| formula | symmetry | functional | result |
|---|---|---|---|
| TiPd6Zn5 | P2/m | DFT-r2SCAN | width of the photon-energy range with hyperbolic dispersion 0.00 eV; average imaginary part of the interband relative permittivity (800–2500 nm) 38 |
| Y6PdP2Se3 | C2/m | DFT-r2SCAN | EFG V_zz (P) 0.41 ×10²¹ V/m²; electric field gradient asymmetry η at the phosphorus nucleus 0.49 |
| SrNiSn2 | Cmcm | DFT-r2SCAN | theoretical electronic band gap 0.00 eV |
| NiCo2MnTe6 | R3 | DFT-r2SCAN | Fermi-level DOS including spin-orbit effects 0.40 per eV per atom |
| Sc2Ni4ZnGe3 | P-4m2 | DFT-r2SCAN | logarithmic volume derivative of the magnetic moment 2.84; B 138 GPa |
| Mn5Si3 | Cmmm | DFT-r2SCAN | single-crystal elastic constant C44 114 GPa; single-crystal elastic constant C55 112 GPa; single-crystal elastic constant C66 102 GPa |
| La4PdSe2S | P2/m | r2SCAN+rVV10 | formation enthalpy -1.91 eV per atom |
| K2Tl2SnO6 | C2/m | DFT-r2SCAN | formation enthalpy -1.37 eV per atom |